Simulation summary

Ta2Nb2C3, (11-20) film, about 8 Å thick (on the ordered crystal's own axes) by HSE => work function φ 3.65 eV
TaCu5 in P4/mmm, (110) surface, 3.8 Å film by GGA-PBEsol => γ<sub>surf</sub> 2.01 J/m2